When Pt₉RhSn₂ (space group P4/mmm) is calculated with r²SCAN, the average atomic basin volume of rhodium from Bader analysis is 13.6 Å^3, the average atomic basin volume of platinum from Bader analysis is 16.7 Å^3 and the average atomic basin volume of tin from Bader analysis is 13.4 Å^3.
We ran r²SCAN on CaF₂ (calcium difluoride) (space group Fm-3m) and found that its average atomic basin volume of calcium from Bader analysis is 11.3 Å^3 and its average atomic basin volume of fluorine from Bader analysis is 14.5 Å^3.
We ran r²SCAN on FeHf₃Te₂Zr₃ (space group P-62m) and found that its average atomic basin volume of hafnium from Bader analysis is 18.1 Å^3, its average atomic basin volume of zirconium from Bader analysis is 17.8 Å^3, its average atomic basin volume of iron from Bader analysis is 21.4 Å^3 and its average atomic basin volume of tellurium from Bader analysis is 29.5 Å^3.
We ran r2SCAN+U on Ag₃F₆I₂Mn (space group C2/m) and found that its average atomic basin volume of silver from Bader analysis is 20.1 Å^3, its average atomic basin volume of manganese from Bader analysis is 6.3 Å^3, its average atomic basin volume of iodine from Bader analysis is 34.5 Å^3 and its average atomic basin volume of fluorine from Bader analysis is 14.5 Å^3.
We ran r²SCAN on C₂GaHf₄Mg (space group P-6m2) and found that its average atomic basin volume of magnesium from Bader analysis is 11.2 Å^3, its average atomic basin volume of hafnium from Bader analysis is 18.7 Å^3, its average atomic basin volume of gallium from Bader analysis is 23.8 Å^3 and its average atomic basin volume of carbon from Bader analysis is 14.0 Å^3.
We ran r²SCAN on CrMnNb (space group Imma) and found that its average atomic basin volume of niobium from Bader analysis is 15.2 Å^3, its average atomic basin volume of chromium from Bader analysis is 13.1 Å^3 and its average atomic basin volume of manganese from Bader analysis is 13.5 Å^3.
We ran r2SCAN+U on marokite (CaMn₂O₄) and found that its average atomic basin volume of calcium from Bader analysis is 10.8 Å^3, its average atomic basin volume of manganese from Bader analysis is 8.3 Å^3 and its average atomic basin volume of oxygen from Bader analysis is 12.3 Å^3.
We ran r2SCAN+rVV10 on Pb4GeS5 (space group I4) and found that its average atomic basin volume of lead from Bader analysis is 24.2 Å^3, its average atomic basin volume of germanium from Bader analysis is 19.2 Å^3 and its average atomic basin volume of sulfur from Bader analysis is 27.3 Å^3.
We ran r²SCAN on Sc₁₃Sn₂ (space group P-1) and found that its average atomic basin volume of scandium from Bader analysis is 21.1 Å^3 and its average atomic basin volume of tin from Bader analysis is 41.2 Å^3.
When O₈RuSr₄Ti (space group Cmmm) is calculated with r²SCAN, the average atomic basin volume of strontium from Bader analysis is 16.4 Å^3, the average atomic basin volume of titanium from Bader analysis is 6.7 Å^3, the average atomic basin volume of ruthenium from Bader analysis is 10.1 Å^3 and the average atomic basin volume of oxygen from Bader analysis is 13.7 Å^3.
We ran r²SCAN on Co₂Nb₈PdSb₄ (space group I-42m) and found that its average atomic basin volume of niobium from Bader analysis is 15.8 Å^3, its average atomic basin volume of cobalt from Bader analysis is 13.7 Å^3, its average atomic basin volume of palladium from Bader analysis is 20.4 Å^3 and its average atomic basin volume of antimony from Bader analysis is 24.5 Å^3.
When Sc2IrIn (space group P4/mmm) is calculated with r²SCAN, the average atomic basin volume of scandium from Bader analysis is 11.3 Å^3, the average atomic basin volume of iridium from Bader analysis is 26.1 Å^3 and the average atomic basin volume of indium from Bader analysis is 29.6 Å^3.
We ran r2SCAN+rVV10 on C₁₄H₁₄O₃ (space group P-1) and found that its average atomic basin volume of carbon from Bader analysis is 8.8 Å^3, its average atomic basin volume of hydrogen from Bader analysis is 6.3 Å^3 and its average atomic basin volume of oxygen from Bader analysis is 16.9 Å^3.
We ran r2SCAN+rVV10 on Ag₅InTe₆ (space group C2/m) and found that its average atomic basin volume of silver from Bader analysis is 19.9 Å^3, its average atomic basin volume of indium from Bader analysis is 19.7 Å^3 and its average atomic basin volume of tellurium from Bader analysis is 30.8 Å^3.
When SbSnSr (space group P4/nmm) is calculated with r2SCAN+rVV10, the average atomic basin volume of strontium from Bader analysis is 20.6 Å^3, the average atomic basin volume of tin from Bader analysis is 35.0 Å^3 and the average atomic basin volume of antimony from Bader analysis is 46.8 Å^3.
We ran r²SCAN on Ge₂Pt₂U (space group P4/nmm) and found that its average atomic basin volume of uranium from Bader analysis is 21.3 Å^3, its average atomic basin volume of platinum from Bader analysis is 21.7 Å^3 and its average atomic basin volume of germanium from Bader analysis is 14.6 Å^3.